When a Zn atom (bonded to 4 O; 2.86 Å from the defect) at an O vacancy holding one H (charge -1; as H on metal; the missing O was bonded to 3 In and 1 Zn; nearest metals In at 2.1 Å, Zn at 2.3 Å, In at 2.5 Å, In at 2.8 Å and Ga at 3.0 Å) in glassy InGaZnO4 is calculated with r2SCAN (remark: not checked against measurements; a learned potential made the glass; it may ionize in a larger cell; metals trap two of the electrons, and in HSE06 such forms are almost never as stable as charge +1; includes a lasting rearrangement of the glass; without the cell's charged background, about 0.2 eV higher per unit of positive charge; with the core hole its sign may differ), the initial-state contribution to the Zn 1s binding energy shift from the average over Zn atoms in the defect-free film is 0.66 eV and the defect-induced initial-state shift in the Zn 1s binding energy of the same atom is 0.27 eV.